With PET-MAD-S 1.6 (machine-learned potential), we obtain for FrYSe2 (space group R-3m) (uniaxially strained by +0.8% along [11-20]) (remark: without LO-TO splitting) a top optical phonon of 187 cm⁻¹. With r2SCAN, we obtain for LuScZnIn (space group I4/mmm) (remark: without LO-TO splitting) a top optical phonon of 208 cm⁻¹. With PET-MAD-S 1.6 (machine-learned potential), we obtain for BeCd3TeS3 (space group R3m) (remark: without LO-TO splitting) a top optical phonon of 479 cm⁻¹. Calculations on Cd3TeS2 (space group C2) with r2SCAN (remark: without LO-TO splitting) yield a top optical phonon of 300 cm⁻¹. Calculations on TiNb2Mn3 (space group P4/mmm) with r2SCAN (remark: without LO-TO splitting) yield a top optical phonon of 310 cm⁻¹. With r2SCAN, we obtain for LaLu2Cu (space group P4mm) (remark: without LO-TO splitting) a top optical phonon of 131 cm⁻¹. With r2SCAN, we obtain for Zr2CrMn2Fe (space group C2/m) (remark: doubtful; without LO-TO splitting) a top optical phonon of 325 cm⁻¹. With SevenNet-0+D3(BJ) (machine-learned potential), we obtain for Cd3HgMn2Te6 (space group P3m1) (keeping the Cd3HgZn2Te6 lattice) (remark: without LO-TO splitting) a top optical phonon of 193 cm⁻¹. With CHGNet 0.3.0 (machine-learned potential), we obtain for AlBAs2 (space group R3m) (uniaxially strained by -2% along [1-100]) (remark: doubtful: it relaxed to a cell whose proportions differ from the given one's by over 8%; without LO-TO splitting) a top optical phonon of 470 cm⁻¹. Calculations on AuPd2Sn (space group P4/mmm) with N12 (remark: doubtful: it relaxed to a cell whose proportions differ from the given one's by over 8%; without LO-TO splitting) yield a top optical phonon of 170 cm⁻¹. With r2SCAN, we obtain for Ga3AlPAs3 (space group Pmm2) (remark: without LO-TO splitting) a top optical phonon of 418 cm⁻¹. Calculations on SrMg2Ag3 (space group P6/mmm) with MACE-MPA-0 (machine-learned potential) (remark: without LO-TO splitting) yield a top optical phonon of 224 cm⁻¹. Calculations on LaNiBN (space group P4/nmm) with r2SCAN (remark: without LO-TO splitting) yield a top optical phonon of 985 cm⁻¹. With PBEsol, we obtain for KAlTe2 (space group C2/c) (remark: without LO-TO splitting) a top optical phonon of 348 cm⁻¹. With PBEsol, we obtain for Pt5Cu (space group Cmmm) (remark: without LO-TO splitting) a top optical phonon of 203 cm⁻¹. Calculations on Y3AlSb4 (space group R3m) with r2SCAN (remark: without LO-TO splitting) yield a top optical phonon of 298 cm⁻¹.